At the r2SCAN level, an O atom (bonded to 1 In, 1 Ga and 2 Zn; to 1 In and 3 Zn without the defect; 2.73 Å from the defect) at interstitial H (charge -1; as H on metal; nearest metals Zn at 1.6 Å, Zn at 1.8 Å, Ga at 3.0 Å, Zn at 3.4 Å and Zn at 3.4 Å) in amorphous InGaZnO$_4$ quenched at 3 K/ps (remark: such values missed their lab check; a learned potential made the glass; usually not the lowest form at this charge; includes a lasting rearrangement of the glass; the sign means little, as η is near 1) shows a ¹⁷O QCC (C_Q) of -2.29 MHz and an EFG asymmetry parameter η of 0.98.